According to r2SCAN+SOC, theta-Al2O3 in C2/m, monoclinic has a valence spin splitting of 0.00 meV, a valence spin splitting coefficient α of 0.00 eV Å, a conduction spin splitting of 0.00 meV and a conduction spin splitting coefficient α of 0.00 eV Å.
At the r2SCAN+SOC level, TaBaRbS4 in Pnma, orthorhombic shows a valence spin splitting of 0.00 meV, a valence spin splitting coefficient α of 0.00 eV Å, a conduction spin splitting of 0.00 meV and a conduction spin splitting coefficient α of 0.00 eV Å.
At the r2SCAN+SOC level, CrSr4N4 in Pnma, orthorhombic shows a valence spin splitting of 0.00 meV, a valence spin splitting coefficient α of 0.00 eV Å, a conduction spin splitting of 0.00 meV and a conduction spin splitting coefficient α of 0.00 eV Å.
According to r2SCAN+SOC, NbCsSBr4 in C2, monoclinic has a valence spin splitting of 39 meV, a conduction spin splitting of 0.00 meV and a conduction spin splitting coefficient α of 0.07 eV Å.
At the r2SCAN+SOC level, MgGa2Te4 in I-42m shows a valence spin splitting of 0.00 meV, a valence spin splitting coefficient α of 0.25 eV Å, a conduction spin splitting of 0.00 meV and a conduction spin splitting coefficient α of 0.25 eV Å.
According to r2SCAN+SOC, C8H3Cl2FN2 in P21/c has a valence spin splitting of 0.00 meV, a valence spin splitting coefficient α of 0.00 eV Å, a conduction spin splitting of 0.00 meV and a conduction spin splitting coefficient α of 0.00 eV Å.
According to r2SCAN+SOC, BiLuO3 in Pnma, orthorhombic has a valence spin splitting of 0.00 meV, a valence spin splitting coefficient α of 0.00 eV Å, a conduction spin splitting of 0.00 meV and a conduction spin splitting coefficient α of 0.00 eV Å.
According to r2SCAN+SOC, AlGaAg2S4 in I-4, tetragonal has a valence spin splitting of 3 meV, a valence spin splitting coefficient α of 0.07 eV Å and a conduction spin splitting of 0.00 meV.
According to r2SCAN+SOC, BaTeS3 in Pnma, orthorhombic has a valence spin splitting of 0.00 meV, a valence spin splitting coefficient α of 0.00 eV Å, a conduction spin splitting of 0.00 meV and a conduction spin splitting coefficient α of 0.00 eV Å.
At the r2SCAN+SOC level, C34H26F2N10O4Pd in P-1 shows a valence spin splitting of 0.00 meV, a valence spin splitting coefficient α of 0.00 eV Å, a conduction spin splitting of 0.00 meV and a conduction spin splitting coefficient α of 0.00 eV Å.
At the r2SCAN+SOC level, Nb3SCl7 in P3m1 shows a valence spin splitting of 0.00 meV and a conduction spin splitting of 0.00 meV.
According to r2SCAN+SOC, HgPb4Br8 in C2/m, monoclinic has a valence spin splitting of 0.00 meV, a valence spin splitting coefficient α of 0.00 eV Å, a conduction spin splitting of 0.00 meV and a conduction spin splitting coefficient α of 0.00 eV Å.